We ran r2SCAN on a neutral Si vacancy (site 3 of 3) in SiO2 (space group P1) (48-atom cell) and found that its calculated largest energy gap near the Fermi level is 4.606 eV and its calculated HOMO-LUMO energy gap ΔEHL is 4.606 eV. Experiment gives undoped SiO2 (quartz, P3121) a band gap of 9.0 eV (approximate). When tellurium at the sulfur position in a sheet of titanium disulphide (TiS₂) (1-in-24 replacement) is calculated with PBEsol (remark: doubtful), the calculated largest energy gap near the Fermi level is 0.208 eV. When ordered In₀.₂₅Al₀.₇₅As₀.₅Sb₀.₅ (space group P4̄m2) is calculated with DD-RSH-CAM, the calculated largest energy gap near the Fermi level is 1.513 eV and the calculated HOMO-LUMO energy gap ΔEHL is 1.513 eV. We ran r2SCAN on a neutral sulfur-on-selenium antisite defect (site 4 of 5) in ordered BeZn₂S₀.₅Se₂.₅ (space group P3m1) (supercell of 48 atoms) and found that its calculated largest energy gap near the Fermi level is 2.345 eV and its calculated HOMO-LUMO energy gap ΔEHL is 2.345 eV. When neutral hydrogen at an interstitial site in VZrO₄ (space group P2/c) (supercell of 24 atoms) is calculated with HSE06 (remark: doubtful), the calculated largest energy gap near the Fermi level is 1.752 eV. When indium at the lead position (site 1 of 4) in Pb₇S₅Se₂ (space group C2/m) (1-in-21 replacement) is calculated with HSE06, the calculated largest energy gap near the Fermi level is 0.868 eV and the calculated HOMO-LUMO energy gap ΔEHL is 0.000 eV. We ran DD-RSH-CAM on BPSe₄ (space group I4̄) and found that its calculated largest energy gap near the Fermi level is 2.141 eV and its calculated HOMO-LUMO energy gap ΔEHL is 2.141 eV. We ran DSH on Pd substituting for Hf in 1T-HfS2 (space group P-3m1) (1 in 9) and found that its calculated largest energy gap near the Fermi level is 1.747 eV and its calculated HOMO-LUMO energy gap ΔEHL is 1.747 eV. In experiments on undoped HfS2 (P-3m1), the band gap is 1.9 eV.